Computed values

* SrCa2O3 (P-3m1), temperature: 300, mass of: Sr, mass: 137.3: Boltzmann equation in r²SCAN, with Sr's mass set to 137.3 directionally averaged κL at 300 K from the r2SCAN phonon BTE with one element's mass altered 8.08 W/mK, lattice thermal conductivity along the most conductive direction at 300 K (BTE, r2SCAN, atomic mass of one element changed) 8.99 W/mK, lattice thermal conductivity along the least conductive direction at 300 K (BTE, r2SCAN, one element's atomic mass modified) 6.27 W/mK, lattice thermal conductivity anisotropy κ_max/κ_min at 300 K with one element's mass changed (BTE, r2SCAN) 1.43, mean phonon thermal conductivity of the isotopically pure crystal at 300 K from the Boltzmann transport equation in r2SCAN, with the mass of one element altered 8.16 W/mK, mean fractional linewidth ⟨Γ/ω⟩ at T = 300 K from the phonon BTE (r2SCAN, one element assigned a different mass) 2.09 %
* calcium tellurite (P2_1): BSE on r²SCAN linear dichroism in O K-edge XAS 5.27 Mb, BSE core-exciton binding energy of the first O K-edge peak 1.5 eV
* Bi3Mo2SbO12 (P1): DFT-r2SCAN formation enthalpy -1.7 eV/atom
* chalcopyrite silver aluminium telluride: DFT-r2SCAN lattice contribution to the thermal conductivity at 300 K, maximized over direction (Boltzmann equation, r2SCAN functional) 1.65 W/mK, r2SCAN isotope effect P = (κ_pure − κ_nat)/κ_nat on the lattice thermal conductivity at 300 K 0.35 %
* Cs2Mg3Te4 (Ibam), (010) surface: r²SCAN+rVV10 surface energy σ 0.4 J/m^2
* Ca2BiF (Cmcm), temperature: 900, bands: hse06, carriers: electrons, doping: 19: perturbation theory (r²SCAN) electronic relative permittivity εel provided to AMSET 7.8
* Zr3N(20-21) surface (P6_322): DFT-r2SCAN work function Φ 3.0 eV
* orthorhombic Ca2Si (Pnma), (001) surface: DFT-r2SCAN IP 2.7 eV
* SrSmCoO4 (I4mm): r²SCANh formation enthalpy -2.8 eV/atom
* CdInSbTe (R3m), temperature: 300: Boltzmann equation in the hybrid HSE06 HSE06-BTE ⟨κl⟩ at 300 K 6.58 W/mK, lattice contribution to the thermal conductivity at 300 K, minimized over direction (Boltzmann equation, HSE06 hybrid functional) 6.24 W/mK, anisotropy factor κ_lat(max)/κ_lat(min) at T = 300 K from the BTE with the HSE06 hybrid functional 1.08, mean relative phonon linewidth at 300 K (BTE, HSE06) 1.39 %, fractional contribution of the wave-like channel to κph at T = 300 K (BTE, HSE06 force constants) 0.76 %
* rock-salt scandium monocarbide (Fm-3m): DFT-r2SCAN elastic shear modulus 77 GPa, E-modulus 198 GPa
* Cd3MnTe4 (Pmm2): r²SCAN+rVV10, with PBEsol+U's ε∞ highest piezoelectric coupling k² for thickness-longitudinal vibration 0.2 %, highest longitudinal piezoelectric g constant 28.7 mV m/N, max. harvester FoM e31,f²/ε 0.1 GPa, max. thickness-shear k² 0.4 %